{"formula": "BeInF5", "sg": "P-1", "xc": "r²SCAN+rVV10", "conduction-band effective mass [m0]": 0.69}
{"formula": "PbCu2SiS4", "sg": "Pmn21", "xc": "r²SCAN+rVV10", "conduction-band effective mass [m0]": 0.64}
{"formula": "Be2 F6 Hg1", "sg": "C2/c", "xc": "r²SCAN+rVV10", "conduction-band effective mass [m0]": 0.76}
{"formula": "Cl6 In1 Li1 Tl2", "sg": "I4/m", "xc": "r²SCAN+rVV10", "conduction-band effective mass [m0]": 0.79}
{"formula": "Al2 B2 Cd1 O7", "sg": "R32", "xc": "r²SCAN+rVV10", "conduction-band effective mass [m0]": 0.57}
{"formula": "Cl2 F2 Sn1", "sg": "I4/mmm", "xc": "r²SCAN+rVV10", "conduction-band effective mass [m0]": 0.69}
{"formula": "O6 Pb1 Si1 Te1", "sg": "P312", "xc": "r²SCAN+rVV10", "conduction-band effective mass [m0]": 0.52}
{"formula": "NaTaTe2", "sg": "P63/mmc", "xc": "r²SCAN+rVV10", "conduction-band effective mass [m0]": 0.49}
{"formula": "Cu2 F6 Ti1", "sg": "P-31m", "xc": "r²SCAN+rVV10", "conduction-band effective mass [m0]": 8.36}
{"formula": "As2 Ca1 O6", "sg": "P-31m", "xc": "r²SCAN+rVV10", "conduction-band effective mass [m0]": 0.49}
{"formula": "HgCd2Cl6", "sg": "C2/m", "xc": "r²SCAN+D4", "conduction-band effective mass [m0]": 0.54}
{"formula": "cubic double perovskite Pb2MgWO6", "xc": "r²SCAN+rVV10", "conduction-band effective mass [m0]": 1.25}
{"formula": "vacancy-ordered double perovskite Cs2SnCl6", "sg": "Fm-3m", "xc": "r²SCAN+rVV10", "conduction-band effective mass [m0]": 0.57}
{"formula": "CdCl2", "sg": "R-3m", "xc": "r²SCAN+D4", "conduction-band effective mass [m0]": 0.40}
{"formula": "wolframite-type MgWO4", "xc": "r2SCAN", "conduction-band effective mass [m0]": 2.98}
{"formula": "Ca2CdBr6", "sg": "R-3", "xc": "r2SCAN", "conduction-band effective mass [m0]": 0.62}
{"formula": "CdThV2O8", "sg": "I-4m2", "xc": "r²SCAN+rVV10", "conduction-band effective mass [m0]": 1.58}
{"formula": "As1 Cl1 O3 Pb1", "sg": "P-3", "xc": "r2SCAN", "conduction-band effective mass [m0]": 0.54}
{"formula": "F6 Li2 Pb1", "sg": "P42/mnm", "xc": "r²SCAN+rVV10", "conduction-band effective mass [m0]": 0.97}
{"formula": "Bi1 F8 Tl1", "sg": "P-1", "xc": "r²SCAN+rVV10", "conduction-band effective mass [m0]": 1.13}
{"formula": "calcite-type InBO3", "xc": "r2SCAN", "conduction-band effective mass [m0]": 0.45}
{"formula": "vacancy-ordered double perovskite K2TiCl6", "xc": "r²SCAN+rVV10", "conduction-band effective mass [m0]": 3.02}
{"formula": "monoclinic Pb3(PO4)2", "sg": "C2/c", "xc": "r2SCAN", "conduction-band effective mass [m0]": 0.91}
{"formula": "LaBi3O4I4", "sg": "Amm2", "xc": "r2SCAN", "conduction-band effective mass [m0]": 0.30}
{"formula": "B2 O6 Pb1 Sn1", "sg": "R-3", "xc": "r²SCAN+rVV10", "conduction-band effective mass [m0]": 0.54}
{"formula": "Cl6 Na2 Sn1", "sg": "R-3", "xc": "r²SCAN+rVV10", "conduction-band effective mass [m0]": 1.42}